Computed values

Task: estimate the r²SCAN result for InNiSe₃Zr (space group P2₁/m, no. 11).
Answer: field gradient Vzz (Ni) 3.78 ×10²¹ V/m², field gradient's asymmetry (Ni) 0.60, quadrupole coupling size (Ni) 14.8 MHz, highest NQR line (Ni) 7.83 MHz, field gradient Vzz (In) 2.01 ×10²¹ V/m² and field gradient's asymmetry (In) 0.50

Task: estimate the r²SCAN result for CrNiRu₃ (space group P2₁/m, no. 11).
Answer: field gradient Vzz (Cr) -1.18 ×10²¹ V/m², field gradient's asymmetry (Cr) 0.63, quadrupole coupling size (Cr) 4.29 MHz, highest NQR line (Cr) 2.28 MHz, field gradient Vzz (Ni) -0.75 ×10²¹ V/m² and field gradient's asymmetry (Ni) 0.61

Q: What does r²SCAN give for LaO₆Sr₂Ta (space group C2/m, no. 12)?
A: The field gradient Vzz (Sr) is -5.73 ×10²¹ V/m², the field gradient's asymmetry (Sr) is 0.75, the quadrupole coupling size (Sr) is 42.2 MHz, the highest NQR line (Sr) is 6.71 MHz, the field gradient Vzz (La) is -11.0 ×10²¹ V/m² and the field gradient's asymmetry (La) is 0.10.

Q: What does r²SCAN give for Rh₂SrZn (space group R3̄m, no. 166)?
A: The field gradient Vzz (Sr) is -9.86 ×10²¹ V/m², the field gradient's asymmetry (Sr) is 0.00, the quadrupole coupling size (Sr) is 72.7 MHz, the highest NQR line (Sr) is 12.1 MHz, the field gradient Vzz (Rh) is -1.22 ×10²¹ V/m² and the field gradient's asymmetry (Rh) is 0.00.

Q: What does r²SCAN give for AlCuSTe (space group Cc, no. 9)?
A: The field gradient Vzz (Cu) is 1.91 ×10²¹ V/m², the field gradient's asymmetry (Cu) is 0.83, the quadrupole coupling size (Cu) is 10.2 MHz, the highest NQR line (Cu) is 5.64 MHz, the field gradient Vzz (Al) is -0.53 ×10²¹ V/m² and the field gradient's asymmetry (Al) is 0.23.

Q: What does r2SCAN+rVV10 give for AgCu2GaTe4 (space group I-42m)?
A: The field gradient Vzz (Ag) is 1.41 ×10²¹ V/m², the field gradient's asymmetry (Ag) is 0.00, the field gradient Vzz (Cu) is -0.15 ×10²¹ V/m², the field gradient's asymmetry (Cu) is 0.00, the quadrupole coupling size (Cu) is 0.787 MHz and the highest NQR line (Cu) is 0.394 MHz.

Task: estimate the r²SCAN result for Ca₂Mg₂Sr (space group P4/mbm, no. 127).
Answer: field gradient Vzz (Sr) 4.88 ×10²¹ V/m², field gradient's asymmetry (Sr) 0.00, quadrupole coupling size (Sr) 36.0 MHz, highest NQR line (Sr) 5.99 MHz, field gradient Vzz (Ca) 1.24 ×10²¹ V/m² and field gradient's asymmetry (Ca) 0.68

Q: What does r²SCAN give for Al₄Ca₃Mg₂ (space group C2/m, no. 12)?
A: The field gradient Vzz (Mg) is 2.32 ×10²¹ V/m², the field gradient's asymmetry (Mg) is 0.12, the quadrupole coupling size (Mg) is 11.2 MHz and the highest NQR line (Mg) is 3.34 MHz.

Task: estimate the r²SCAN result for Cu₅InSc₁₂ (space group Immm, no. 71).
Answer: field gradient Vzz (In) 5.15 ×10²¹ V/m², field gradient's asymmetry (In) 0.53, quadrupole coupling size (In) 96.1 MHz and highest NQR line (In) 15.6 MHz

Task: estimate the r²SCAN result for InOSbSc₄ (space group Cmcm, no. 63).
Answer: field gradient Vzz (In) -2.58 ×10²¹ V/m², field gradient's asymmetry (In) 0.14, quadrupole coupling size (In) 48.1 MHz, highest NQR line (In) 8.01 MHz, field gradient Vzz (Sb) -3.46 ×10²¹ V/m² and field gradient's asymmetry (Sb) 0.10

Task: estimate the r²SCAN result for BRh₄Sr (space group P6/mmm, no. 191).
Answer: field gradient Vzz (B) -0.37 ×10²¹ V/m², field gradient's asymmetry (B) 0.00, quadrupole coupling size (B) 0.364 MHz and highest NQR line (B) 0.182 MHz

Task: estimate the r²SCAN result for GaN₂PZr₄ (space group P6̄m2, no. 187).
Answer: field gradient Vzz (Ga) -16.7 ×10²¹ V/m², field gradient's asymmetry (Ga) 0.00, quadrupole coupling size (Ga) 69.0 MHz, highest NQR line (Ga) 34.5 MHz, field gradient Vzz (P) -0.11 ×10²¹ V/m² and field gradient's asymmetry (P) 0.00

Q: What does r2SCAN+U give for Ca₂LaO₆U (space group Pc, no. 7)?
A: The field gradient Vzz (La) is -16.6 ×10²¹ V/m², the field gradient's asymmetry (La) is 0.73, the quadrupole coupling size (La) is 82.7 MHz and the highest NQR line (La) is 16.7 MHz.

Task: estimate the r²SCAN result for Y2Ru2Si2C (space group C2/m).
Answer: field gradient Vzz (Si) 3.54 ×10²¹ V/m², field gradient's asymmetry (Si) 0.73, field gradient Vzz (C) -3.25 ×10²¹ V/m² and field gradient's asymmetry (C) 0.41

Q: What does r2SCAN+rVV10 give for TlBiCdSe3 (space group P21/m)?
A: The field gradient Vzz (Tl) is 6.47 ×10²¹ V/m², the field gradient's asymmetry (Tl) is 0.21, the field gradient Vzz (Bi) is -8.89 ×10²¹ V/m², the field gradient's asymmetry (Bi) is 0.02, the quadrupole coupling size (Bi) is 90.7 MHz and the highest NQR line (Bi) is 15.1 MHz.

Q: What does r²SCAN give for Cu₂LaP₂ (space group P3̄m1, no. 164)?
A: The field gradient Vzz (La) is -2.70 ×10²¹ V/m², the field gradient's asymmetry (La) is 0.00, the quadrupole coupling size (La) is 13.5 MHz, the highest NQR line (La) is 2.89 MHz, the field gradient Vzz (Cu) is 1.21 ×10²¹ V/m² and the field gradient's asymmetry (Cu) is 0.00.

Task: estimate the r²SCAN result for CaSc2MgAu4 (space group R-3m).
Answer: field gradient Vzz (Ca) -1.25 ×10²¹ V/m², field gradient's asymmetry (Ca) 0.00, quadrupole coupling size (Ca) 1.23 MHz, highest NQR line (Ca) 0.264 MHz, field gradient Vzz (Sc) 2.24 ×10²¹ V/m² and field gradient's asymmetry (Sc) 0.00

Q: What does r²SCAN give for ScZn₆Zr₃ (space group P2₁/m, no. 11)?
A: The field gradient Vzz (Sc) is -1.31 ×10²¹ V/m², the field gradient's asymmetry (Sc) is 0.31, the quadrupole coupling size (Sc) is 6.97 MHz and the highest NQR line (Sc) is 1.48 MHz.

Q: What does r2SCAN+rVV10 give for C₁₃H₁₀ClNO₂ (space group P1̄, no. 2)?
A: The field gradient Vzz (N) is -8.35 ×10²¹ V/m², the field gradient's asymmetry (N) is 0.41, the quadrupole coupling size (N) is 4.13 MHz, the highest NQR line (N) is 3.52 MHz, the field gradient Vzz (Cl) is 34.6 ×10²¹ V/m² and the field gradient's asymmetry (Cl) is 0.09.

Q: What does r²SCAN give for HfTiNi4 (space group F-43m)?
A: The field gradient Vzz (Hf) is 0.00 ×10²¹ V/m², the field gradient Vzz (Ti) is 0.00 ×10²¹ V/m², the field gradient Vzz (Ni) is -2.25 ×10²¹ V/m², the field gradient's asymmetry (Ni) is 0.00, the quadrupole coupling size (Ni) is 8.80 MHz and the highest NQR line (Ni) is 4.40 MHz.

Task: estimate the r²SCAN result for BaGaIn (space group P4/nmm, no. 129).
Answer: field gradient Vzz (Ba) 1.23 ×10²¹ V/m², field gradient's asymmetry (Ba) 0.00, quadrupole coupling size (Ba) 7.04 MHz, highest NQR line (Ba) 3.52 MHz, field gradient Vzz (In) -9.74 ×10²¹ V/m² and field gradient's asymmetry (In) 0.00

Q: What does r²SCAN give for Mg2Rh5SiP2 (space group P4/mbm)?
A: The field gradient Vzz (P) is -3.78 ×10²¹ V/m² and the field gradient's asymmetry (P) is 0.13.

Q: What does r2SCAN+U give for Be3Mn4Ge3O12Se (space group P-43n)?
A: The field gradient Vzz (Be) is 0.028 ×10²¹ V/m², the field gradient's asymmetry (Be) is 0.00, the quadrupole coupling size (Be) is 0.036 MHz, the highest NQR line (Be) is 0.018 MHz, the field gradient Vzz (Mn) is -0.46 ×10²¹ V/m² and the field gradient's asymmetry (Mn) is 0.00.

Task: estimate the r²SCAN result for AgAsO₅Pd (space group C2/c, no. 15).
Answer: field gradient Vzz (Ag) 7.80 ×10²¹ V/m², field gradient's asymmetry (Ag) 0.25, field gradient Vzz (As) 1.30 ×10²¹ V/m², field gradient's asymmetry (As) 0.76, quadrupole coupling size (As) 9.74 MHz and highest NQR line (As) 5.32 MHz

Task: estimate the r²SCAN result for OSc₂Se₂ (space group C2/m, no. 12).
Answer: field gradient Vzz (O) 0.66 ×10²¹ V/m², field gradient's asymmetry (O) 0.14, quadrupole coupling size (O) 0.411 MHz and highest NQR line (O) 0.123 MHz

Task: estimate the r2SCAN+rVV10 result for C₁₄H₁₄BrNO₅ (space group P2₁, no. 4).
Answer: field gradient Vzz (N) -3.13 ×10²¹ V/m², field gradient's asymmetry (N) 0.14, quadrupole coupling size (N) 1.55 MHz, highest NQR line (N) 1.21 MHz, field gradient Vzz (Br) 72.1 ×10²¹ V/m² and field gradient's asymmetry (Br) 0.09

Q: What does r²SCAN give for Ag₃Bi₃S₈Ti (space group R3̄m, no. 166)?
A: The field gradient Vzz (Ag) is 1.17 ×10²¹ V/m², the field gradient's asymmetry (Ag) is 0.58, the field gradient Vzz (Bi) is 6.01 ×10²¹ V/m², the field gradient's asymmetry (Bi) is 0.02, the quadrupole coupling size (Bi) is 61.3 MHz and the highest NQR line (Bi) is 10.2 MHz.

Task: estimate the r2SCAN+rVV10 result for IrOF2 (space group Pca21).
Answer: field gradient Vzz (O) -9.29 ×10²¹ V/m², field gradient's asymmetry (O) 0.39, quadrupole coupling size (O) 5.75 MHz and highest NQR line (O) 1.68 MHz

Task: estimate the r²SCAN result for In₂Mg₇Pd₂ (space group Immm, no. 71).
Answer: field gradient Vzz (Pd) -1.40 ×10²¹ V/m², field gradient's asymmetry (Pd) 0.43, quadrupole coupling size (Pd) 22.3 MHz, highest NQR line (Pd) 6.47 MHz, field gradient Vzz (In) -4.76 ×10²¹ V/m² and field gradient's asymmetry (In) 0.42

Q: What does r²SCAN give for NiRh₂Sn₄ (space group R3̄m, no. 166)?
A: The field gradient Vzz (Ni) is -5.26 ×10²¹ V/m², the field gradient's asymmetry (Ni) is 0.00, the quadrupole coupling size (Ni) is 20.6 MHz, the highest NQR line (Ni) is 10.3 MHz, the field gradient Vzz (Rh) is -7.04 ×10²¹ V/m² and the field gradient's asymmetry (Rh) is 0.00.

Q: What does r²SCAN give for Ca₂PdPt₃ (space group R3̄m, no. 166)?
A: The field gradient Vzz (Ca) is -0.21 ×10²¹ V/m², the field gradient's asymmetry (Ca) is 0.00, the quadrupole coupling size (Ca) is 0.211 MHz, the highest NQR line (Ca) is 0.045 MHz, the field gradient Vzz (Pd) is -11.5 ×10²¹ V/m² and the field gradient's asymmetry (Pd) is 0.00.

Task: estimate the r2SCAN+rVV10 result for C₁₀H₅ClO₃ (space group P1̄, no. 2).
Answer: field gradient Vzz (Cl) 35.8 ×10²¹ V/m², field gradient's asymmetry (Cl) 0.14, quadrupole coupling size (Cl) 70.7 MHz and highest NQR line (Cl) 35.5 MHz